Calculated properties

PBE predicts that a (001)-oriented film of nickel monohydride (approximately 9 Å thick, with Co on the outermost Ni sites) has a density of states within about 0.2 eV of the Fermi level of 0.775 states/eV per atom, a spin polarisation near the Fermi level of -63.10 % and a largest spin moment on one atom of 1.420 μB.